[PBEsol ΔSCF on r²SCAN+rVV10 geometries] amorphous Al2O3 surface at a coverage of 7.2 OH per nm², surface Al atom (bonded to 5 O, and to O of the adsorbate; 1.9 Å below the adsorbate-free surface's top heavy atom) beside intact adsorbed tBuCOOH, surface concentration Γ = 0.90 nm⁻² (remark: one small patch, and a learned potential made the glass; the surface is metastable, as it has a lower form): E_B(Al 2p3/2) − E_B(substrate Al 2p3/2) = 0.77 eV